Calculated properties

PBEsol on HSE06 geometries predicts that Re on Ti's site in rutile TiO2 (P42/mnm) (charge 0, spin 3/2, about D2h symmetry, nucleus: Ti with 6 O at 1.92 to 2.00 Å, 2.99 Å from the atom with the most spin, mean of 2 alike) (remark: hardly checked against measurements for such a metal; much of the isotropic part may be the PAW potential's error; the orbital term is left out, and may be large) has an isotropic ⁴⁷Ti hyperfine coupling a of -2.52 MHz.